Computed values

1. V_O + H near the interface of amorphous Al$_{2}$O$_{3}$ on beta-Ga$_{2}$O$_{3}$(-201), 1.4 Å deep in a-Al$_{2}$O$_{3}$, measured from interface 1: r2SCAN (remark: one site in one model; the passivant doesn't stay bonded at the defect; its depth differs with its charge; this method missed its lab check) O-H bond length (charge state +3) 0.973 Å, harmonic O-H stretch wavenumber (charge state +3) 3628 cm-1, anharmonic O-H stretch wavenumber (charge state +3) 3447 cm-1, harmonic O-D stretch wavenumber (charge state +3) 2641 cm-1, anharmonic O-D stretch wavenumber (charge state +3) 2544 cm-1
2. amorphous In-Ga oxide (In:Ga = 2:1), In atom (bonded to 5 O; 3.69 Å from the defect) at interstitial H (charge -1; as H on metal; nearest metals In at 1.8 Å, In at 1.8 Å, Ga at 3.0 Å, Ga at 3.1 Å and In at 3.3 Å): LAK on r²SCAN geometries (remark: such values missed their lab check, which had only other elements; a learned potential made the glass; usually not the lowest form at this charge) quadrupole coupling C_Q of ¹¹⁵In 172 MHz
3. Si dangling-bond defect of the Si_2O≡Si type near the interface of HfSiO$_{4}$ on Si(001), 0.7 Å into the Si from interface 1, the upper (001) face of Si against HfSiO4, total charge 0, reaction: among the atoms of Si• + HCl, a step that breaks O-Hf and O-H and forms Si-H and Si-Cl: HISS + transition-state theory with a kT/h prefactor (remark: one path at one site in one model; a more direct path may be much lower; not checked against measurements) log10 of the zero-point-corrected reverse rate per second (at 125 °C) -3.9, log10 of the zero-point-corrected reverse rate per second (at 400 °C) 3.2
4. amorphous indium zinc oxide with an atomic In:Zn ratio of 1:5, Zn atom (bonded to 5 O; to 4 O without the defect; 2.71 Å from the defect) at interstitial H (charge -1; as a hydroxyl; nearest metals Zn at 2.4 Å, Zn at 2.5 Å, Zn at 2.7 Å, Zn at 2.8 Å and In at 2.8 Å): HSE06 on r²SCAN geometries (remark: such values missed their lab check; a learned potential made the glass; it may ionize in a larger cell; metals trap two of the electrons, and in HSE06 such forms are almost never as stable as charge +1; includes a lasting rearrangement of the glass) quadrupole coupling C_Q of ⁶⁷Zn 11.6 MHz
5. cerium-doped HfO$_{2}$, orthorhombic, space group Pbcn (No. 60), 12.5% cation-site doping, epitaxial constraint: polar phase (111), biaxial strain +2%, orientation of lowest energy for this phase, 1 SQS, Hf$_{28}$Ce$_{4}$O$_{64}$: HSE06 on r²SCAN+rVV10 geometries (remark: not checked against measurements) energy relative to the polar Pca21 film 1.9 meV per formula unit
6. aqueous hydrolysis of the Si-O bond of the silicon cluster model SiH$_{2}$(SiH$_{3}$)-OH, pure water, 3 explicit water molecules added, via the associative pathway: r²SCAN-D4/SMD//B3LYP-D4 (remark: this method missed its lab check; the change with temperature is unreliable) log10 of the Eyring rate per bond in s⁻¹ (80 °C, in pure water) -0.6, log10 of the Eyring rate per bond in s⁻¹ (160 °C, in pure water) 0.3
7. reaction AlH(CH3)2* → AlH(CH3)* + CH3* on Al-terminated γ-TiAl(110) precovered with 7.3 I per nm², in-plane cell area 1.37 nm²: harmonic transition-state theory on RPBE//rev-vdW-DF2 (remark: the surface itself rearranges; the layer rearranges into a lower form than its reference; an adsorbed state may be short-lived; the layer has a lower arrangement that the search missed; the barrier may be too high, as the path starts above the reactants' lowest state; counts from the reactant's rearranged layer; the top may be too high, as its layer is in a higher form than the reactant's; the search may have missed a lower arrangement of the layer; may include a further rebuilding of the surface; no saddle was found on the path) log10 of the forward rate constant in s⁻¹ (200 °C) -3.5, log10 of the forward rate constant in s⁻¹ (300 °C) -0.6, log10 of the forward rate constant in s⁻¹ (400 °C) 1.5
8. reaction Si$_{3}$H$_{8}$* → SiH$_{3}$SiH$_{2}$SiH$_{2}$* + H* on Si-terminated Mo$_{3}$Si(110) precovered with 3.0 CO per nm², in-plane cell area 1.35 nm²: optB88-vdW//rev-vdW-DF2 (remark: the same calculation in rev-vdW-DF2 missed its lab check on clean surfaces' barriers; it may split as it lands) activation barrier from the adsorbed reactant 0.21 eV
9. ZrHfO$_{4}$ in Pc, no. 7, $\mathrm{La_{Hf}}$-$\mathrm{W_{Hf}}$ complex, polar orthorhombic phase, Hf and Zr in alternate (001) planes, charge -1, spin 1, about C1 symmetry, nucleus: Hf with 7 O at 2.04 to 2.24 Å, 3.48 Å from the atom with the most spin: HSE06 net spin on the atom (in its Voronoi cell) 0.004 electrons, net d spin on the atom (in its PAW sphere) 0.002 electrons
10. amorphous gallium zinc oxide with an atomic Ga:Zn ratio of 1:5, O atom (bonded to 3 Zn; 3.28 Å from the defect) at interstitial H (charge +1; as a hydroxyl; nearest metals Ga at 2.4 Å, Zn at 2.4 Å, Zn at 2.5 Å, Ga at 2.6 Å and Zn at 2.7 Å): r2SCAN (remark: such values missed their lab check; a learned potential made the glass) quadrupole coupling C_Q of ¹⁷O 3.44 MHz, field-gradient asymmetry η 0.09
11. amorphous indium gallium oxide with an atomic In:Ga ratio of 1:1, O atom (bonded to 2 In and 1 Ga; 3.72 Å from the defect) at an O vacancy holding one H (charge -1; as H on metal; the missing O was bonded to 3 In and 1 Ga; nearest metals In at 1.6 Å, Ga at 1.7 Å, In at 2.4 Å, In at 2.4 Å and Ga at 3.6 Å): HSE06 on r²SCAN geometries (remark: such values missed their lab check; a learned potential made the glass; metals trap two of the electrons, and in HSE06 such forms are almost never as stable as charge +1) quadrupole coupling C_Q of ¹⁷O 4.78 MHz
12. initially bare α-Al2O3(0001), then modified (added HCl: 0.7 per nm²), recoil ejection of Cl from the surface, PKA: outermost Cl with 1 Cl–Al bond to the surface, direction: outward normal, cell: 1.37 nm², temperature: 0 K: r²SCAN molecular dynamics (remark: not checked against measurements; it probably comes clear as an ion, and the cost of making it neutral is counted; from the kinematics of one elastic head-on hit from behind, so not a sputtering threshold) minimum He ion energy to give the threshold recoil 18.1 eV, minimum Ne ion energy to give the threshold recoil 7.12 eV, minimum Ar ion energy to give the threshold recoil 6.61 eV, minimum Kr ion energy to give the threshold recoil 7.88 eV, minimum Xe ion energy to give the threshold recoil 9.84 eV, minimum electron energy to give the threshold recoil 97.2 keV